DFT results

r2SCAN run on CaSnxZr1−xO3 (x = 0.875) [Pnma], substitutionally disordered alloy finished: mean atomic volume = 12.4 Å^3/atom
r2SCAN run on Zn2OS(001) surface [I-42d], terminated by half a plane of Zn over OS finished: isotropic part of the surface stress tensor (positive for tension) = -0.3 N/m
r²SCAN+rVV10 with HSE06 band edges run on ordered In0.5Al0.5As [R3m], H at an interstitial site, in the growth that favours it most finished: formation energy (E_F = E_g/2) = 1.81 eV
r²SCAN with HSE06 band edges run on Ca3Al3NbSi2O14 [P321], Ti at the Al position finished: zero-phonon line (ZPL) for hole capture at q = 0 = 4.45 eV, Franck–Condon shift for hole capture at charge 0 = 1.12 eV, average phonon energy for hole capture in charge state 0 = 75 meV, Huang–Rhys factor (lower bound) for hole capture in the 0 charge state = 14.9, classical hole capture barrier (q = 0) = 2.48 eV, photoluminescence peak energy for radiative recombination of a valence-band hole with the defect in charge state 0 = 3.33 eV
r²SCAN with HSE06 band edges run on LuBiO3 [Pnma], N at the O position, site 8d at 0.18 0.56 0.67 (remark: further charges may be stable) finished: (3+/+) CTL above the VBM = 0.63 eV, (3+/+) CTL below the CBM = 3.33 eV, (+/0) CTL above the VBM = 0.67 eV, (+/0) CTL below the CBM = 3.29 eV, (0/-) CTL above the VBM = 0.82 eV, (0/-) CTL below the CBM = 3.14 eV
r²SCAN+rVV10 with HSE06 band edges run on defect chalcopyrite CdAl2Te4, Mg at the Al position, site 2c at 0 0.5 0.25, in the growth that favours it most (remark: further charges may be stable) finished: formation energy (E_F = E_g/2) = 0.14 eV
r2SCAN run on CaIn2(10-10) surface [P63/mmc], terminated by In over In finished: work function Φ = 4.14 eV
r²SCAN with HSE06 band edges run on novgorodovaite (Ca2(C2O4)Cl2·2H2O), N at the O position, site 8j at 0.11 0.32 0.99 finished: emission linewidth at room temperature for hole capture by the -1 charge state = 0.75 eV
HSE06 run on c-In2O3, complex formed by N at the O position and H at an interstitial site finished: (3+/0) CTL above the VBM = 1.09 eV, (3+/0) CTL below the CBM = 1.52 eV
r²SCAN+rVV10 run on Ge3As2Te6(0001) surface [R-3m], terminated by Te over As, from the bulk band edges finished: IP = 4.46 eV
r²SCAN with HSE06 band edges run on Sr6TiO8 [Fm-3m], H at an interstitial site, in the growth that favours it most finished: formation energy (E_F = E_g/2) = -0.05 eV
DD-RSH-CAM run on Mg3MoN4 [Pmn21], N self-interstitial (remark: further charges may be stable) finished: (3+/2+) CTL above the VBM = 0.43 eV, (3+/2+) CTL below the CBM = 4.68 eV, (2+/+) CTL above the VBM = 1.02 eV, (2+/+) CTL below the CBM = 4.09 eV, (+/0) CTL above the VBM = 1.92 eV, (+/0) CTL below the CBM = 3.19 eV
r2SCAN run on Al3.5Bi0.5C3 [R-3m], random alloy (remark: The cell didn't keep the structure that is given, since its atoms moved up to 0.9 Å from their sites, so its values are those of a distorted form) finished: avg. interatomic distance for bonded Al–C pairs = 2.07 Å, avg. interatomic distance for bonded Bi–C pairs = 2.42 Å
r²SCAN+rVV10 with HSE06 band edges run on 2H ε-GaSe, Br at the Se position, site 2g at 0 0 0.35, in the growth that favours it most finished: formation energy (E_F = E_g/2) = 1.08 eV
r²SCAN with HSE06 band edges run on YCuTeS [P21/c], Zr at the Y position, in the growth that favours it most finished: formation energy (E_F = E_g/2) = 1.04 eV
r²SCAN+rVV10 with HSE06 band edges run on beta-GeS2, P at the S position, site 4e at 0.07 0.17 0.6, in the growth that favours it most finished: formation energy (E_F = E_g/2) = 1.30 eV